Calculated properties

MgO [No. 225], gallium–sodium complex (Ga_Mg–Na_Mg), charge 0, atom: Na with 6 O at 2.20 to 2.22 Å, part of the defect | HSE06 ΔSCF on r2SCAN geometries (remark: such values missed their lab check, which had only other elements) | core-level Na 1s binding-energy shift (relative to Na on Mg's site at charge -1) 0.46 eV